DFT results

## Ca2SSe [R-3m], biaxial ε_∥ = +1.5%, (0001) plane
r²SCAN results
atomic volume: 25.2 Å^3/atom